[rev-vdW-DF2] BaMn2P2 (I4/mmm): elastic constant C33 = 121 GPa, elastic constant C44 = 54.2 GPa, elastic constant C66 = 82.4 GPa
[revPBE+D3] NaOsO3 (Pnma): elastic constant C33 = 252 GPa, elastic constant C44 = 67.9 GPa, elastic constant C66 = 73.5 GPa
[revPBE] spinel Cr2O4Zn: elastic constant C33 = 238 GPa, elastic constant C44 = 74.8 GPa, elastic constant C66 = 74.8 GPa
[r2SCANh] CsCl-type BrTl (Pm-3m): elastic constant C33 = 42.3 GPa, elastic constant C44 = 8.6 GPa, elastic constant C66 = 8.6 GPa; vs lab value: C44 7.57 GPa (cubic, single crystal, 298 K)
[r2SCAN+rVV10] IK (Fm-3m): elastic constant C33 = 36.0 GPa, elastic constant C44 = 3.8 GPa, elastic constant C66 = 3.8 GPa; vs lab value: C44 3.69 GPa (rocksalt)
[vdW-DF2] rock-salt LiCl (Fm-3m): elastic constant C33 = 49.9 GPa, elastic constant C44 = 25.9 GPa, elastic constant C66 = 25.9 GPa; vs lab value: C44 24.95 GPa (single crystal, 295 K)
[optB86b-vdW] AlB2-type B2Mg: elastic constant C33 = 265 GPa, elastic constant C44 = 72.6 GPa, elastic constant C66 = 184 GPa
[RPBE] MgO: elastic constant C33 = 243 GPa, elastic constant C44 = 136 GPa, elastic constant C66 = 136 GPa; vs lab value: C44 155.8 GPa (cubic, single crystal, 298 K)
[optB88-vdW] Nb2SnC MAX phase (P63/mmc): elastic constant C33 = 249 GPa, elastic constant C44 = 99.3 GPa, elastic constant C66 = 74.7 GPa
[r2SCAN] EuF2 (Fm-3m): elastic constant C33 = 124 GPa, elastic constant C44 = 31.3 GPa, elastic constant C66 = 31.3 GPa; vs lab value: C44 29.9 GPa (fluorite, single crystal, 300 K, ultrasonic)
[r2SCAN+rVV10] skutterudite CeOs4P12: elastic constant C33 = 374 GPa, elastic constant C44 = 130 GPa, elastic constant C66 = 130 GPa
[rVV10] Al2Mg3O12Si3 garnet: elastic constant C33 = 274 GPa, elastic constant C44 = 82.3 GPa, elastic constant C66 = 82.3 GPa; vs lab value: C44 92 GPa (pyrope, single crystal, 298 K, adiabatic)